First-principles data

r²SCAN predicts that Sc8CP3Te4 [R-3m] has an average QTAIM charge of Sc of 1.65 e, an average QTAIM charge of C of -2.31 e, an average QTAIM charge of P of -1.93 e and an average QTAIM charge of Te of -1.27 e.

r2SCAN+rVV10 gives CsCuZrTeS2 [Cmcm] an average QTAIM charge of Cs of 0.80 e, an average QTAIM charge of Cu of 0.30 e, an average QTAIM charge of Zr of 2.05 e, an average QTAIM charge of Te of -0.83 e and an average QTAIM charge of S of -1.16 e.